First-principles data

optB88-vdW//rev-vdW-DF2 gives SiH2CH3 adsorbate on delta-Ni2Si(100) indexed with b < a < c, Ni termination, precovered with Cl at 5.7 nm⁻² (1.05 nm² cell) (remark: the same calculation in rev-vdW-DF2 missed its lab check on clean surfaces; the layer rearranges into a higher form than its reference, and a lower one may exist) a ΔEf (vs. CH4(g), SiH4(g), H2(g)) of -1.06 eV and a shift in adsorption energy vs. the clean surface (positive if weaker) of 0.47 eV. PBEsol at r2SCAN's lattice gives a N–N defect pair (N_O–N_O) in rhombohedral LaAlO3 (No. 167) (charge +4, C1 symmetry) (remark: the structure may be metastable in r2SCAN) a N–N bond length at the defect of 1.132 Å. RPBE ΔSCF on r2SCAN+rVV10 geometries predicts that a surface Si atom (bonded to 4 Ni, and to F of the adsorbate; 0.1 Å below the adsorbate-free surface's top heavy atom) beside intact adsorbed TaF5 on clean NiSi(010) slab (Miller indices referred to the Pnma cell with b shortest) (coverage 0.89 per nm²) (remark: its lab check passed, but had no case like this; the thin slab distorts; the surface is metastable, as it has a lower form; partly dissociated, with a bond stretched by over 18%; at best metastable, as a reacted form is lower) has a Si 2p3/2 binding energy (referenced to the Fermi level, calibrated to one measured line) of 100.60 eV and a Si 2p3/2 binding energy shift relative to the substrate peak of 0.92 eV. GGA-PBEsol predicts that the band of the bend of OH bonded to Si (the highest in wavenumber of 3 such; one mode per cell) at the reacting site before the step O-H* + Si(nPr)(OMe)3 → O-Si(OMe)3* + C3H8 on a-SiO2 (4.1 OH/nm²) (1.5 nm² cell) (remark: not checked against measurements; one small patch, and a learned potential made the glass; rough, from few k-points) has an IR band intensity per simulation cell (sum over both field directions parallel to the surface) of 200 km/mol.